Calculated properties

Calculations on BePdW2O8 (space group P42/m) (start: HSE06) with derived from G0W0 from HSE06 yield a G₀W₀ quasiparticle gap opening relative to HSE06 of 1.41 eV.
With derived from G0W0 from HSE06, we obtain for WTeO6 (space group Imma) a G₀W₀ quasiparticle gap opening relative to HSE06 of 0.75 eV.